When B2 BeNi is calculated with r2SCAN, the magnetization M is 0.00 μB per atom.